## trigonal As2GaIn (No. 156)
DFT-PBE results
heat of formation: -0.26 eV atom⁻¹